According to RPBE//rev-vdW-DF2, the reaction Ru(cymene)(tmm)* → Ru(cymene)* + tmm* on Ru(0001) precovered with 7.5 O per nm² (1.59 nm² cell, cymene: p-cymene, tmm: trimethylenemethane) (remark: any barrier to entering the layer is left out; only an estimate, as no saddle converged) has an energy of the transition state relative to the gas-phase reactant of 0.59 eV.